Calculated properties

1. (201) Sr2ZrTe4 surface [Pbam], terminated by Sr over Te: r2SCAN+rVV10 tensile surface stress averaged over directions 0.2 N/m
2. LiNbO2 [R3m], H interstitial defect (H_i): r2SCAN with HSE06 band edges transition level above valence band (+1/0) 1.53 eV, transition level below conduction band (+1/0) 0.92 eV, transition level above valence band (0/-1) 2.04 eV, transition level below conduction band (0/-1) 0.41 eV
3. (100) Al4SnO7 surface [Pmn21], terminated by SnO over AlO, from the bulk band edges: HSE06 ionization potential 6.5 eV
4. Sr3MnN3 [P63/m], neutral vacancy on the Sr sublattice (V_Sr), Sr-rich growth conditions: r2SCAN defect formation energy 2.3 eV
5. tetragonal LaVO4 [I41/amd], Cr substitutional on vanadium (Cr_V): r2SCAN with HSE06 band edges (remark: Its formation energy is below zero at every Fermi level, so either the crystal takes up this defect in bulk, or a competing phase that would limit it isn't listed) zero phonon line (hole capture at charge 0) 2.87 eV, relaxation energy (hole capture at charge 0) 1.05 eV, mean phonon energy (hole capture at charge 0) 85 meV, lower bound on the Huang Rhys factor (hole capture at charge 0) 12.3, classical barrier to nonradiative capture (hole capture at charge 0) 0.78 eV, emission peak if radiative (hole capture at charge 0) 1.81 eV
6. LiScO2 [I41/amd], vacancy on the Li sublattice (V_Li): r2SCAN with HSE06 band edges zero phonon line (electron capture at charge 0) 4.82 eV, relaxation energy (electron capture at charge 0) 1.16 eV, mean phonon energy (electron capture at charge 0) 64 meV, lower bound on the Huang Rhys factor (electron capture at charge 0) 18.3, classical barrier to nonradiative capture (electron capture at charge 0) 2.86 eV, emission peak if radiative (electron capture at charge 0) 3.65 eV
7. Sr2Al [C2/m], (001) surface, ending in Sr over Sr and Al: r2SCAN outer atoms move out from slab middle (Sr) -0.10 Å
8. (10-11) Al7C3N3 surface [P63mc], terminated by Al over AlC and, on the other side, terminated by C over Al and N: r2SCAN mean surface energy 1.87 J/m², mean tensile surface stress averaged over directions 0.0 N/m